DFT results

| crystal | space group | system | functional | calculated smallest direct gap [eV] |
|---|---|---|---|---|
| monoclinic As2Be2GeP2Sn | C2, No. 5 | - | r²SCAN | 1.223 |
| orthorhombic Pb2SSeSnTe | Imm2, No. 44 | - | r²SCAN | 0.403 |
| LiY2AuO2Te2 | P-4m2 | +2.4% uniaxial strain along [100] | GW (G0W0@HSE06) | 2.238 |
| hexagonal N2WZn | P6_3/mmc, No. 194 | -0.75% biaxial strain in the (10-10) plane | MN12-SX | 2.416 |
| MgSnO3 | P21/m | -2.4% uniaxial strain along [010] | DSH | 6.120 |
| tetragonal CaSe6Sr | P-4, No. 81 | on the lattice of SrCaS6 | HSE06 | 2.043 |
| hexagonal CsNaS | P6_3/mmc, No. 194 | - | DSH | 4.229 |
| hexagonal BeNNa | P6_3/mmc, No. 194 | - | HSE06 | 2.320 |